DFT results

amorphous ternary oxide containing indium and gallium in a mole ratio of 1 to 5, O atom (bonded to 3 Ga at 1.84 to 1.88 Å), defect-free, quenched sample 5 by LAK on r²SCAN geometries (remark: such values missed their lab check; a learned potential made the glass) -> oxygen-17 quadrupolar coupling C_Q 4.46 MHz
amorphous SiO2 after drying, with 1.4 free OH/nm² and exposed, strained Si centers, O atom (bonded to S) of intact adsorbed MeSO3H, coverage 0.69 per nm² by PBEsol ΔSCF on r²SCAN+rVV10 geometries (remark: not checked against measurements; one small patch, and a learned potential made the glass; the surface is metastable, as it has a lower form; at best metastable, as a reacted form is lower) -> core-level O 1s binding-energy shift (relative to O bonded to S in gaseous MeSO3H, 1.43 Å from its heavy neighbour) 0.43 eV
amorphous In-Zn oxide (In:Zn = 2:1), O atom (bonded to 3 In and 1 Zn at 2.01 to 2.26 Å), defect-free, quenched sample 6 by LAK on r²SCAN geometries (remark: such values missed their lab check; a learned potential made the glass) -> oxygen-17 quadrupolar coupling C_Q 2.04 MHz
InGaZnO4 (IGZO), primary knock-on oxygen atom, layered, Ga/Zn-ordered structure, axes b < a < c, bonded to 1 Ga and 3 In, 182-atom cell at 0 K, kicked along [-1 0.76 0.51], 20° from pointing at a bonded neighbour, on a line that passes 0.8 Å from the In atom 2.1 Å ahead, one trajectory after a recoil of 29.7 eV by HSE06 on r²SCAN geometries (remark: not checked against measurements; may depend on the k-points and the cell's size) -> total formation energy of the relaxed residual defects 6.36 eV
P-doped In2O3 (Ia-3, 9.5×10²⁰ cm⁻³, 3.12% of In sites substituted), periodic array of neutral dopants, site beside 6 O, at the undoped r2SCAN lattice, site symmetry 2, no spin-orbit coupling by LAK on r²SCAN geometries (remark: the same calculation in HSE06 missed its lab check) -> absorption-edge blueshift of the pristine host in the rigid-band approximation (RBA) at equivalent electron doping 1.680 eV, m*_e,opt of the undoped host in the RBA at matched carrier density 0.463 m₀, rigid-band unscreened plasma energy of the pristine host at equal electron density 2.39 eV
a-In–Ga–Zn–O with cation ratio In:Ga:Zn = 5:1:6, Zn atom (bonded to 5 O; 3.93 Å from the defect) at interstitial H (charge -1; as a hydroxyl; nearest metals Zn at 2.6 Å, In at 2.7 Å, Ga at 2.8 Å, Zn at 2.8 Å and In at 2.8 Å) by DFT-r2SCAN (remark: not checked against measurements; a learned potential made the glass; it may ionize in a larger cell; metals trap two of the electrons, and in HSE06 such forms are almost never as stable as charge +1; without the cell's charged background, about 0.2 eV higher per unit of positive charge; with the core hole its sign may differ) -> initial-state Zn 1s binding energy relative to the average for zinc in the defect-free film -0.62 eV, ΔE_B(Zn 1s, initial state) with respect to the same site in the defect-free cell 0.06 eV
monoclinic hafnium oxide, scandium substituting for hafnium (Sc_Hf), charge +1, spin 1, about C1 symmetry, nucleus: Sc with 7 O at 2.11 to 2.21 Å, part of the defect, 2.16 Å from the atom with the most spin by PBEsol on HSE06 geometries (remark: not checked against measurements; a lower, rearranged state exists) -> ⁴⁵Sc quadrupolar coupling constant C_Q 7.45 MHz
amorphous ternary oxide containing indium and zinc in a mole ratio of 1 to 1, O atom (neighbours Zn at 1.92 Å (which has 4 O), In at 2.09 Å (6 O), In at 2.13 Å (5 O)), defect-free, quenched sample 7, 1 eV broadening, energy scale calibrated to ZnO's measured peak by r²SCAN with a full core hole (remark: such values missed their lab check; a learned potential made the glass) -> O K-edge absorption threshold (taken at a cross-section of 0.25 Mb) 531.22 eV, spectral centroid E_c of the oxygen K-edge absorption in the range 528 to 548 eV 538.43 eV, location of the 1st of 4 maxima in the O K-edge absorption cross-section 533.1 eV, photon energy of O K-edge absorption peak 2 of 4 536.3 eV, O K-edge absorption peak energy (3rd of 4 peaks) 538.1 eV, photon energy of the 4th of 4 absorption maxima at the oxygen K edge 543.4 eV
reactant complex of the gas-phase abstraction Rh(EtCp)(chd) + Br → Rh(cyclo[CH2CHCHCHCHCH])(EtCp) + HBr, doublet; chd: 1,3-cyclohexadiene by ωB97X-D3(BJ) -> entropy with respect to the infinitely separated reactants (298 K, 1 bar) -113.5 J/(mol K), Rh–Br bond length (additional bond between the reactants) 2.44 angstrom, Rh-Br Mayer bond order (extra bond between the reactants) 0.74, Hirshfeld charge of the first reactant fragment 0.31 e, fragment spin population of reactant 1 0.94
Cd-doped GaAlAs2 (P-4m2, 1.4×10²¹ cm⁻³, 12.5% of Al sites substituted), ordered alloy, periodic array of neutral dopants, at the undoped r2SCAN lattice, no spin-orbit coupling by HSE06 on r²SCAN geometries (remark: not checked against measurements) -> Bloch character of the unfolded band at the Fermi energy 69 %, relative Cd weight in the band's Fermi-surface states 6.3 %, wavefunction weight of the undoped band on the replaced atom at k_F 1.1 %
InAlP2:Ge (P-4m2, [Ge] = 3.4×10²⁰ cm⁻³, 3.12% of Al sites), ordered alloy, periodic array of neutral dopants, at the undoped r2SCAN lattice, no spin-orbit coupling by DFT-r2SCAN (remark: not checked against measurements) -> valence-band shift ΔE_v relative to the undoped crystal, aligned at the host cores -0.007 eV, spectral weight retained by the valence band edge 100 %, Ge contribution to the valence band maximum 0.2 %, VBM spin splitting (minority − majority) 0.007 eV, dopant-induced CB edge shift (host-core reference) -0.010 eV, unfolded spectral weight of the conduction band minimum 100 %
c-silicon, chlorine-carbon pair (Cl_i–C_Si), net spin 1 μB at charge 0 and 0 μB at charge -1, in a metastable form at charge 0 by r²SCAN + one-dimensional multiphonon theory with HSE06 coupling (remark: it has rearranged away from the named sites; such values missed their lab check badly, and real capture can be far faster) -> σ_n(T = 300 K) for direct multiphonon capture of an electron at a defect of charge 0 1.6e-16 cm²
alpha-Al2O3 (R-3c), Ru on Al's site, charge -2, spin 1/2, about C1 symmetry, nucleus: O with 4 Al at 1.84 to 2.02 Å, 4.77 Å from the atom with the most spin by DFT-HSE06 (remark: this charge is never the stable one) -> ¹⁷O isotropic hyperfine coupling constant -5.74 MHz, A_dip(¹⁷O) (A∥ = A_iso + 2A_dip) -0.70 MHz, ¹⁷O NQCC 3.47 MHz, EFG asymmetry parameter η 0.36, net spin within the atom's Voronoi cell 0.005 electrons, PAW-sphere s spin population of the atom 0.001 electrons
an α-In2Se3-type monolayer of Al2Se2Te (Se-Al-Te-Al-Se from the bottom), in a form that is polar, but stacked as AbBaC, on its own relaxed lattice by DFT (LDA) (remark: not checked against measurements; the gap closes away from the polar form, so it's sensitive to the k-mesh) -> total energy referenced to the polar state -11.76 meV per 5-atom cell
a-In–Ga–Zn–O with cation ratio In:Ga:Zn = 10:1:1, O atom (bonded to 3 In; 2.71 Å from the defect) at an O vacancy holding one H (charge -1; as H on metal; the missing O was bonded to 3 In; nearest metals In at 1.8 Å, In at 2.2 Å, In at 2.2 Å, In at 2.9 Å and In at 3.6 Å) by LAK on r²SCAN geometries (remark: such values missed their lab check; a learned potential made the glass; it may ionize in a larger cell; metals trap two of the electrons, and in HSE06 such forms are almost never as stable as charge +1) -> oxygen-17 quadrupolar coupling C_Q 4.95 MHz
Ir(hfac)(CO)2 adsorbed on Ir(211) precovered with 7.7 NH per nm², 1.82 nm² cell, hfac: hexafluoroacetylacetonate by rev-vdW-DF2 (remark: this method missed its lab check on clean surfaces; an adsorbed state may be short-lived; it may split as it lands) -> binding energy to the surface (negative if bound) -1.62 eV